Simulation summary

1. Mo (Im-3m), randomly placed Cu atoms on Mo sites, 12.0 per 100 lattice sites: GGA-PBEsol typical distance from Cu to the nearest Cu 2.88 Å, typical distance from Cu to the nearest Mo 2.67 Å, typical distance from Mo to the nearest Mo 2.63 Å